At the LAK ΔSCF on r2SCAN geometries level, a Ga atom (neighbours O at 1.82, 1.85, 1.85 and 1.91 Å; nearest metal Ga at 2.87 Å; 2.93 Å from the defect) at an O vacancy (charge +2; the missing O was bonded to 2 Ga; nearest metals Ga at 2.5 Å, Ga at 2.9 Å, Ga at 3.2 Å, Ga at 3.4 Å and Ga at 3.6 Å) in amorphous Ga2O3 (remark: not checked against measurements; a learned potential made the glass; includes a lasting rearrangement of the glass; without the cell's charged background, about 0.2 eV higher per unit of positive charge) shows a XPS chemical shift ΔE$_{b}$ of the Ga 2p level relative to its mean in the defect-free film of 0.71 eV. According to HSE06 ΔSCF on r2SCAN geometries, a Ga atom (neighbours O at 1.84, 1.87 and 1.87 Å; H at 1.67 Å; nearest metal Ga at 2.98 Å; 1.67 Å from the defect) at an O vacancy holding one H (charge +1; as H on metal; the missing O was bonded to 3 Ga; nearest metals Ga at 1.7 Å, Ga at 2.0 Å, Ga at 2.3 Å, Ga at 3.3 Å and In at 3.5 Å) in amorphous indium gallium oxide with an atomic In:Ga ratio of 1:1 (remark: not checked against measurements; a learned potential made the glass; without the cell's charged background, about 0.2 eV higher per unit of positive charge) has a XPS chemical shift ΔE$_{b}$ of the Ga 2p level relative to its mean in the defect-free film of 0.22 eV. At the LAK ΔSCF on r2SCAN geometries level, a Ga atom (with a share of the trapped electrons; neighbours O at 1.84, 1.97 and 1.98 Å; nearest metal Ga at 2.41 Å; 3.88 Å from the defect) at interstitial H (charge -1; as a hydroxyl; nearest metals Ga at 2.4 Å, Ga at 2.6 Å, Ga at 2.7 Å, Zn at 3.0 Å and Ga at 3.2 Å) in amorphous Ga-Zn oxide (Ga:Zn = 5:1) (remark: not checked against measurements; a learned potential made the glass; metals trap two of the electrons; without the cell's charged background, about 0.2 eV higher per unit of positive charge) shows a XPS chemical shift ΔE$_{b}$ of the Ga 2p level relative to its mean in the defect-free film of -0.51 eV. According to LAK ΔSCF on r2SCAN geometries, a Ga atom (neighbours O at 1.82, 1.84 and 1.87 Å; H at 1.58 Å; nearest metal Ga at 3.02 Å; 1.58 Å from the defect) at an O vacancy holding one H (charge +1; as H on metal; the missing O was bonded to 3 Ga; nearest metals Ga at 1.5 Å, Ga at 1.9 Å, Ga at 3.4 Å, Ga at 3.6 Å and Ga at 3.6 Å) in amorphous indium gallium oxide with an atomic In:Ga ratio of 1:5 (remark: not checked against measurements; a learned potential made the glass; includes a lasting rearrangement of the glass; without the cell's charged background, about 0.2 eV higher per unit of positive charge) has a XPS chemical shift ΔE$_{b}$ of the Ga 2p level relative to its mean in the defect-free film of 0.26 eV. At the HSE06 ΔSCF on r2SCAN geometries level, a Ga atom (neighbours O at 1.84, 1.86 and 1.95 Å; H at 1.56 Å; nearest metal Zn at 2.81 Å; 1.56 Å from the defect) at an O vacancy holding two H (charge 0; as two H on metals; the missing O was bonded to 1 In, 1 Ga and 1 Zn; nearest metals Ga at 1.7 Å, Zn at 2.1 Å, In at 2.3 Å, Ga at 3.3 Å and Ga at 3.7 Å) in amorphous oxide with a metal composition of In:Ga:Zn = 1:4:1 (remark: not checked against measurements; a learned potential made the glass) shows a XPS chemical shift ΔE$_{b}$ of the Ga 2p level relative to its mean in the defect-free film of 0.12 eV. At the PBEsol ΔSCF on HSE06 geometries level, a Ga atom (bonded to 3 N at 1.98 to 2.02 Å; 3.0 Å from the defect's centre; 0.6 Å into the GaN from the interface at the Ga face (0001) of GaN) at an O vacancy with added F (charge 0; spin moment 1 μB; 1.0 Å into the amorphous SiO2 from the interface at the Ga face (0001) of GaN) in a stack of SiO$_{2}$ on polar-face GaN (remark: atoms' shifts narrowly missed their lab check; one small model of the interface; the mean of any spin-split line) shows a Ga 2p BE shift vs. the same atom without the defect of -0.86 eV. At the HSE06 ΔSCF on r2SCAN geometries level, a vacancy–H defect pair ($\mathrm{V_{Sb}}$–$\mathrm{H_{i}}$) in gallium(III) antimonide (charge +2, atom: Ga with 1 H at 1.59 Å and 3 Sb at 2.66 Å, 1.6 Å from the defect) (remark: such values missed their lab check, which had only other elements; one k-point can split like atoms by about 0.3 eV) shows an E$_{B}$(Ga 2p) − E$_{B}$(Ga 2p, perfect crystal) of 0.22 eV. According to LAK ΔSCF on r2SCAN geometries, a Ga atom (neighbours O at 1.84, 1.86 and 1.93 Å; H at 1.58 Å; nearest metal In at 2.90 Å; 1.58 Å from the defect) at an O vacancy with one H 6.0 Å away (charge -1; as H on metal; the missing O was bonded to 1 In and 2 Ga; the metals nearest to the vacant site are In at 2.0 Å, Zn at 2.3 Å, Ga at 2.5 Å, Ga at 3.0 Å and In at 3.1 Å) in amorphous oxide with a metal composition of In:Ga:Zn = 2:3:1 (remark: not checked against measurements; a learned potential made the glass; it may ionize in a larger cell; metals trap two of the electrons, and in HSE06 such forms are almost never as stable as charge +1; without the cell's charged background, about 0.2 eV higher per unit of positive charge) has a XPS chemical shift ΔE$_{b}$ of the Ga 2p level relative to its mean in the defect-free film of 0.15 eV.